DFT results

RbMgBrCl2 (space group P4/mmm) was studied in r²SCAN+rVV10, where its electron effective mass equals 0.36 m_e.
Within r²SCAN+rVV10, C13H8BrNOS (space group #4) is found to have an avg. Bader vol. (C) of 10.5 Å3, an avg. Bader vol. (H) of 6.1 Å3, an avg. Bader vol. (O) of 17.8 Å3, an avg. Bader vol. (N) of 16.4 Å3, an avg. Bader vol. (S) of 14.5 Å3 and an avg. Bader vol. (Br) of 36.5 Å3.
CaIn2As2 (space group #194) was studied in r²SCAN+rVV10, where its volume equals 26 Å3/atom.
Within r2SCAN, scheelite samarium orthovanadate is found to have an effective mass of holes in the a–b plane of 2.4 m_e and a mh* along c of 7.3 m_e.
Sc2NiAl3 (space group P63/mmc) was studied in r2SCAN, where its real permittivity ε′ at 633 nm equals 1.3 and its imaginary part of the relative permittivity at 633 nm equals 22.
Within r2SCAN, Li5URh6 (space group #65) is found to have a C_abs/V of a small sphere in water (400–700 nm) of 13 μm²/μm³ and a C_abs/V of a small sphere in water (700–1350 nm) of 4.6 μm²/μm³.
Within r²SCAN+rVV10, Ba2GdInS5 (space group #36) is found to have a formation energy of -2.0 eV/atom.
RbHg2PaBr6 (space group #14) was studied in r²SCAN+rVV10, where its avg. Bader vol. (Rb) equals 29.2 Å3, its avg. Bader vol. (Hg) equals 42.0 Å3, its avg. Bader vol. (Pa) equals 19.0 Å3 and its avg. Bader vol. (Br) equals 39.5 Å3.
Ca3Ag3SiP2 (space group #189) was studied in r2SCAN, where its imaginary part of the interband dielectric function at 0.5 eV equals 11, its imaginary part of the interband dielectric function at 0.75 eV equals 12, its imaginary part of the interband dielectric function at 1 eV equals 9.2, its imaginary part of the interband dielectric function at 1.25 eV equals 1.4, its imaginary part of the interband dielectric function at 1.5 eV equals 2.5 and its imaginary part of the interband dielectric function at 2 eV equals 4.1.
Na2Ce2NpS6 (space group C2/m) was studied in r²SCAN+rVV10, where its magnetization M equals 0.5 μB/atom.
Within r2SCAN, Sc6AlBi2 (space group #189) is found to have a CIELAB lightness L* of 71, an a* of 7, a b* of 3 and a C* of 8.
Within r²SCAN+rVV10, TlAuCl2 (space group #166) is found to have an Au–Cl nearest-neighbor distance of 2.27 Å and a Tl–Cl nearest-neighbor distance of 3.11 Å.